crystal	space group	system	method	remark	result
defect chalcopyrite ZnGa2Te4	I-4	-	r2SCAN+rVV10	-	reaction energy for loss of solid Te 0.40 eV per Te atom; first-stage gravimetric tellurium release capacity 17.8 %
defect chalcopyrite cadmium indium telluride	I4̄	species: Te	r2SCAN+rVV10	-	reaction energy for loss of solid Te 0.53 eV per Te atom; first-stage gravimetric tellurium release capacity 15.0 %
Ga₅As₃Te₃	Pmm2	-	r2SCAN+rVV10	the crystal is unstable	reaction energy for loss of solid Te -0.10 eV per Te atom